Simulation summary

Ni3Si (Pm-3m, #221), V_Si–Br complex by RPBE on rescaled r2SCAN geometries (remark: not checked against measurements; the small cell strains the interstitial, raising its energy) -> log₁₀ cv for 50% Br trapping at 100 °C (cv in vacancies per host atom) -77.8, log₁₀ cv for 50% Br trapping at 400 °C (cv in vacancies per host atom) -42.8, log₁₀ cv for 50% Br trapping at 800 °C (cv in vacancies per host atom) -26.6
Al3Ni2 (P-3m1, #164), V_Ni–Br complex by PBEsol on rescaled r2SCAN geometries (remark: not checked against measurements; the lowest interstitial has a host atom off its site, which may take a high barrier to reach) -> log₁₀ cv for 50% Br trapping at 100 °C (cv in vacancies per host atom) -17.9, log₁₀ cv for 50% Br trapping at 400 °C (cv in vacancies per host atom) -9.8, log₁₀ cv for 50% Br trapping at 800 °C (cv in vacancies per host atom) -6.0
TiAlN2 (I41/amd), Br trapped at a vacancy of N by RPBE on rescaled r2SCAN geometries (remark: not checked against measurements; the small cell strains the interstitial, raising its energy) -> log₁₀ cv for 50% Br trapping at 100 °C (cv in vacancies per host atom) -74.2, log₁₀ cv for 50% Br trapping at 400 °C (cv in vacancies per host atom) -41.0, log₁₀ cv for 50% Br trapping at 800 °C (cv in vacancies per host atom) -25.6
CoSi (P2_13, #198), V_Co–Br complex by r²SCAN (remark: not checked against measurements; the small cell strains the interstitial, raising its energy) -> log₁₀ cv for 50% Br trapping at 100 °C (cv in vacancies per host atom) -55.9, log₁₀ cv for 50% Br trapping at 400 °C (cv in vacancies per host atom) -31.2, log₁₀ cv for 50% Br trapping at 800 °C (cv in vacancies per host atom) -19.7